Calculated properties

* CH₃-functionalized a-SiO₂ with 4.1 Si-CH₃ sites per nm², surface Si atom (bonded to 4 O; 3.1 Å below the adsorbate-free surface's top heavy atom) beside reacted Hf(OiPr)4 (split into C9H21HfO3 (on O) and C3H7O (on Si)), coverage 0.34 per nm²: PBEsol ΔSCF on r2SCAN+rVV10 geometries (remark: its lab check passed, but had no case like this; one small patch, and a learned potential made the glass; other products may be lower) BE(Si 2p3/2) relative to E_vac of the surface prior to adsorption (single-line experimental calibration) 107.87 eV, XPS chemical shift of Si 2p3/2 from the substrate component 0.04 eV
* Si(111)-2×2 with adatoms plus rest atoms, clean, surface Si atom (bonded to 4 Si; 1.9 Å below the adsorbate-free surface's top heavy atom; one of 2 alike) beside reacted InMe3 (split into CH3In (on Si) and 2 × CH3 (on Si)), coverage 0.65 per nm²: r2SCAN ΔSCF on r2SCAN+rVV10 geometries (remark: its lab check passed, but had no case like this; the real surface's full reconstruction is left out; other products may be lower) BE(Si 2p3/2) relative to E_vac of the surface prior to adsorption (single-line experimental calibration) 103.85 eV, XPS chemical shift of Si 2p3/2 from the substrate component -0.23 eV, Si 2p3/2 initial-state shift vs. the substrate line -0.25 eV, Si 2p3/2 core-level shift from the substrate line (final-state part only) 0.02 eV